{"compound": "(11-20) AuRhS2 surface", "space_group": "#166", "system": "terminated by AuRhS2 over AuRhS2, from the bulk band edges", "method": "r2SCAN", "ionization energy [eV]": 5.85}
{"compound": "(21-34) ordered In1.5Ga0.5O3 surface", "space_group": "#148", "system": "terminated by InO over InO2, from the bulk band edges", "method": "HSE06", "ionization energy [eV]": 7.15}
{"compound": "(1 0 1) scheelite-type CaZnF4 surface", "system": "terminated by F over Ca, from the bulk band edges", "method": "r2SCAN", "ionization energy [eV]": 7.31}
{"compound": "(-1 1 2) TiSn4O10 surface", "space_group": "#2", "system": "terminated by 5 O over Ti2Sn8O10, from the bulk band edges", "method": "HSE06", "ionization energy [eV]": 9.00}
{"compound": "(10-14) iron(III) sulfate surface", "space_group": "#148", "system": "terminated by O over Fe2O3, from the bulk band edges", "method": "r²SCAN+U", "ionization energy [eV]": 8.16}
{"compound": "BiCuOSe", "space_group": "P4/nmm", "system": "(101) surface, ending in Se over CuO, from the bulk band edges", "method": "r2SCAN", "ionization energy [eV]": 5.03}
{"compound": "(0 1 1) C13H10CdFNO5 surface", "space_group": "#2", "system": "terminated by O over 2 H, from the bulk band edges", "method": "HSE06", "ionization energy [eV]": 7.31}
{"compound": "(0 1 1) K2SnCl4·H2O surface", "space_group": "#62", "system": "terminated by K over ClH, from the bulk band edges", "method": "HSE06", "ionization energy [eV]": 6.14}
{"compound": "(1 1 0) CuInTeS surface", "space_group": "#9", "system": "terminated by Cu over S, from the bulk band edges", "method": "r²SCAN+rVV10", "ionization energy [eV]": 5.29}
{"compound": "LuNbO4", "space_group": "P2/c", "system": "(11-1) surface, ending in O over 2 O, from the bulk band edges", "method": "HSE06", "ionization energy [eV]": 8.27}
{"compound": "(11-20) ordered Cd0.5Zn0.5Te surface", "space_group": "#160", "system": "terminated by CdZnTe2 over CdZnTe2, from the bulk band edges", "method": "HSE06", "ionization energy [eV]": 5.57}
{"compound": "(1 1 0) Sr2CrN3 surface", "space_group": "#2", "system": "terminated by Sr over 2 N, from the bulk band edges", "method": "HSE06", "remark": "The ionisation energy lies outside the usual range, so it may be wrong", "ionization energy [eV]": 1.84}